Calculated properties

According to PBEsol, ordered Ta₀.₅Nb₀.₅P (C2) has a cell length a of 4.689 Å, a b of 11.28 Å, a unit-cell parameter c of 7.412 Å, a calculated density of 8.994 g/cc, an average nearest-neighbor distance ⟨dNN⟩ of 2.513 Å and a β angle of the conventional unit cell of 108.4 deg.